Mg3Au12In in P4/mmm by DFT-r2SCAN → unit cell dimension a 4.095 Å, unit cell dimension c 16.77 Å
hexagonal RbScTe2 in P6_3/mmc, no. 194, neutral scandium vacancy (VSc), 32-site supercell by DFT (LDA) → largest local spin magnetic moment μ_spin 0.075 μB